At the DFT-r2SCAN level, tetragonal Ga4 O4 Si1 [No. 82] shows a computed band gap Eg of 1.56 eV.

According to r2SCAN+rVV10, trigonal gold gallium telluride AuGaTe2 [No. 156] has a ΔEf of -0.03 eV atom⁻¹.

According to TPSSh, monoclinic lutetium indium niobium oxide LuInNb2O8 [No. 8] has a computed band gap Eg of 4.49 eV.

At the r2SCANh level, rhombohedral As3 Ga7 P3 Sb1 [No. 160] shows a cell volume per atom of 22.3 Å³/atom.

According to DFT-PBEsol, hexagonal scandium titanium nitride ScTiN [No. 187] has a min. optical phonon freq. at Γ (imag. as negative) of 88.11 cm⁻¹.

At the DFT-PBEsol level, Mg2NH [R-3m] shows a ΔEf of -0.59 eV atom⁻¹.

According to DFT-HSE06, NbTa2W3 [Cmm2] has a computed band gap Eg of 0.00 eV.

At the DFT-PBEsol level, tetragonal sodium magnesium thallium fluoride NaMgTlF4 [No. 107] (remark: without LO-TO splitting) shows a highest Γ-point phonon frequency of 501 cm⁻¹.

According to DFT-HSE06, trigonal nickel cobalt germanide Ni3Co4Ge2 [No. 164] has a computed band gap Eg of 0.00 eV.

At the PET-OMAD-S+D3(BJ) (machine-learned potential) level, tetragonal tin lead titanium oxide SnPbTi2O6 [No. 107] (remark: doubtful: it relaxed to a cell whose proportions differ from the given one's by over 8%) shows a κl,avg (300 K) of 2.960 W/m·K, a lattice contribution to the thermal conductivity normal to the c axis at 300 K of 3.328 W/m·K, a c-axis lattice thermal conductivity at 300 K of 2.223 W/m·K and an isotopically pure lattice thermal conductivity κ_pure at 300 K, averaged over x, y and z of 2.968 W/m·K.

According to MACE-MPA-0 (machine-learned potential), triclinic scandium lanthanum gallium oxide Sc4La3GaO12 [No. 2] has a Hill shear modulus of 42.86 GPa, an aggregate Young's modulus Y (VRH) of 115.1 GPa, a Poisson's ratio (Voigt–Reuss–Hill average) of 0.343, a speed of sound (longitudinal, polycrystalline) of 5.928 km s⁻¹, an isotropic aggregate VS of 2.900 km s⁻¹ and a Debye temperature ΘD from the average sound velocity of 402.6 K.

At the PET-MAD-S 1.6 (machine-learned potential) level, triclinic Ba1 Cu2 S3 Se1 Si1 [No. 1] (at the lattice parameters of BaCu2GeS3Se) (remark: without LO-TO splitting) shows a highest Γ-point phonon frequency of 488 cm⁻¹.

At the DFT (LDA) level, Y2ZnIn [Fm-3m] shows a cell volume per atom of 23.0 Å³/atom.

According to DFT-HSE06, tetragonal Cs1 Cu1 K4 O2 S1 [No. 123] has a cell volume per atom of 28.5 Å³/atom.

According to DFT-HSE06, hexagonal Au-Zn-Al compound AuZn2Al6 [No. 189] (at the lattice parameters of NiZn2Al6) has a computed band gap Eg of 0.00 eV.

At the DFT-r2SCAN level, rhombohedral sodium iridium selenide NaIrSe2 [No. 166] shows a cell volume per atom of 20.5 Å³/atom.

At the DFT-PBEsol level, tetragonal copper zinc lead telluride Cu2ZnPbTe4 [No. 121] shows a N(E) within ~0.2 eV of EF of 0.320 states/eV per atom, a Hill shear modulus of 17.60 GPa, an aggregate Young's modulus Y (VRH) of 47.29 GPa, an elastic stiffness constant C11 of 65.74 GPa, an elastic stiffness constant C12 of 42.38 GPa and an elastic stiffness constant C13 of 43.05 GPa.

At the HSEsol level, Nb2Mo3 [R-3m] (at 6 GPa) shows a cell volume per atom of 15.6 Å³/atom.

According to DFT-PBEsol, tetragonal Cu1 Li1 Mg1 S4 Sn1 [No. 82] has a cell volume per atom of 20.9 Å³/atom.

At the DFT-PBEsol level, orthorhombic Be2 Cd1 Se2 Te1 [No. 36] shows a bulk elastic modulus of 63 GPa.

According to WC, tetragonal As1 N1 Y2 [No. 123] has a cell volume per atom of 19.4 Å³/atom.

According to HSE12, CdZn4STe4 [Imm2] has an electron effective mass m* of 0.13 mₑ.

At the DFT-r2SCAN level, monoclinic barium technetium hydride Ba2TcH7 [No. 8] (+4.5% shear, axes [001] and [010]) (remark: doubtful: the cell may not be fully relaxed) shows a min. optical phonon freq. at Γ (imag. as negative) of 48.08 cm⁻¹.

According to DFT (LDA), tetragonal W-Ru-Ni compound WRuNi2 [No. 139] has a ΔEf of -0.04 eV atom⁻¹.